Calculated properties

orthorhombic NiTb3Si2(201) in Pnma | r²SCAN | WF: 3.5 eV